DFT results

Within HSE, a Bi_Nb center in Hf3NbN4 (space group R-3m) (sublattice concentration 1/4) is found to have a density of states N(E) averaged over approximately E_F ± 0.4 eV of 0.262 states/eV per atom. Within LDA, a Ga_Si center in NiSiP2 (space group P3m1) (sublattice concentration 1/9) is found to have a density of states N(E) averaged over approximately E_F ± 0.4 eV of 0.387 states/eV per atom. Sb substituting for Pt in L12 MnPt3 (space group Pm-3m) (1 in 24) was studied in HSE, where its density of states N(E) averaged over approximately E_F ± 0.4 eV equals 0.435 states/eV per atom, its spin polarisation of the electronic states near the Fermi level equals 6.19 % and its highest spin magnetic moment among all atomic sites equals 4.377 μ_B. Sc2PdAu (space group P4/mmm) was studied in HISS, where its density of states N(E) averaged over approximately E_F ± 0.4 eV equals 0.485 states/eV per atom.